Compound	Space group	System	Functional	Remark	Result
tetragonal BaSr$_{3}$Sb$_{2}$O	I4mm	-	r2SCAN+rVV10 and r2SCAN	-	largest shear thickness coupling k2 5.9 %; largest clamped film e31f 0.49 C/m²; largest harvesting figure 1.5 GPa
TlAlF4	I4/mcm	electrons	r2SCAN with spin–orbit coupling	-	highest power factor over relaxation time (300 K) 13 ×10¹⁰ W/(m K² s); highest power factor over relaxation time (600 K) 40 ×10¹⁰ W/(m K² s); highest power factor over relaxation time (900 K) 67 ×10¹⁰ W/(m K² s)
BaFeRhO6	P312	-	r2SCAN+U	-	vibrational free energy (50 K) 65 meV/atom; vibrational free energy (100 K) 63 meV/atom; vibrational free energy (200 K) 53 meV/atom; vibrational free energy (298 K) 36 meV/atom; vibrational free energy (600 K) -54 meV/atom; vibrational free energy (1000 K) -228 meV/atom
Ag2SiTe3	Cmc21	at 300 K	r2SCAN+rVV10	-	frequency below which heat is carried (50%) 17 cm-1; frequency below which heat is carried (90%) 84 cm-1
cubic La$_{4}$As$_{3}$	I-43d	-	r²SCAN	-	phonon-limited resistivity at 300 K 230 μΩ cm
tetragonal Mg$_{2}$B$_{24}$C	P-4n2	-	r²SCAN	signs depend on the cell's orientation	electrons' part of the Pockels coefficient (r13) -0.35 pm/V; electrons' part of the Pockels coefficient (r51) -0.36 pm/V
K2EuF6	Immm	-	r²SCAN	-	rms displacement along one axis at 0 K (K) 0.058 Å; rms displacement along one axis at 0 K (Eu) 0.034 Å; rms displacement along one axis at 0 K (F) 0.068 Å
triclinic SrAlSi$_{5}$O$_{2}$N$_{7}$	P1	p-type conduction	r2SCAN with spin–orbit coupling	-	Seebeck coefficient at 300 K (doping 1e+18 per cm³) 600 μV/K; Seebeck coefficient at 300 K (doping 1e+19 per cm³) 402 μV/K; Seebeck coefficient at 300 K (doping 1e+20 per cm³) 212 μV/K; Seebeck coefficient at 300 K (doping 1e+21 per cm³) 71 μV/K
monoclinic Fe$_{3}$Ge$_{2}$O$_{8}$	P2$_{1}$/c	at 600 K	r2SCAN+U	-	frequency below which heat is carried in 100 nm grains (50%) 69 cm-1; frequency below which heat is carried in 100 nm grains (90%) 162 cm-1
2H epsilon-gallium monoselenide	-	p-type conduction	r2SCAN with spin–orbit coupling	-	highest power factor over relaxation time (300 K) 5.2 ×10¹⁰ W/(m K² s); highest power factor over relaxation time (600 K) 13 ×10¹⁰ W/(m K² s); highest power factor over relaxation time (900 K) 21 ×10¹⁰ W/(m K² s)
orthorhombic MnPt$_{5}$	Cmmm	-	r²SCAN	-	mean phonon frequency (Mn) 194 cm-1; mean phonon frequency (Pt) 121 cm-1
SrTe3O8	P42/m	holes	r2SCAN with spin–orbit coupling	-	Seebeck coefficient at 900 K (doping 1e+18 per cm³) 752 μV/K; Seebeck coefficient at 900 K (doping 1e+19 per cm³) 553 μV/K; Seebeck coefficient at 900 K (doping 1e+20 per cm³) 355 μV/K; Seebeck coefficient at 900 K (doping 1e+21 per cm³) 162 μV/K
tetragonal Ag$_{2}$GaBS$_{4}$	I-4	-	r²SCAN	signs depend on the cell's orientation	piezoelectric stress coefficient (e14) 0.38 C/m²; piezoelectric stress coefficient (e15) -0.03 C/m²; piezoelectric stress coefficient (e31) -0.12 C/m²; piezoelectric stress coefficient (e36) 0.02 C/m²
MgCdZn2O4	I-42m	-	r²SCAN	signs depend on the cell's orientation	ions' part of the Pockels coefficient (r41) 0.16 pm/V; ions' part of the Pockels coefficient (r63) 0.05 pm/V
α-BaCu$_{2}$S$_{2}$	-	p-type conduction	r2SCAN with spin–orbit coupling	-	Seebeck coefficient at 900 K (doping 1e+18 per cm³) 663 μV/K; Seebeck coefficient at 900 K (doping 1e+19 per cm³) 472 μV/K; Seebeck coefficient at 900 K (doping 1e+20 per cm³) 282 μV/K; Seebeck coefficient at 900 K (doping 1e+21 per cm³) 136 μV/K
Na2TiO3	C2/c	at 300 K	r²SCAN	-	median speed (heat carriers along the worst direction) 2.5 km/s; median lifetime (heat carriers along the worst direction) 6.7 ps